SCAN gives trigonal Pb2S3Se3Ti (P3m1) (at the lattice parameters of Sn2TiS3Se3) a density of states within about 0.2 eV of the Fermi level of 0.210 states/eV per atom.